PtPdGeSi (#11), (0 1 0) facet, 7.2 Å film | GGA-PBEsol | average DOS within approximately ±0.2 eV of the Fermi level: 0.357 states/eV per atom
Cu, (0001) film, about 8 Å thick | GGA-PBEsol | average DOS within approximately ±0.2 eV of the Fermi level: 0.359 states/eV per atom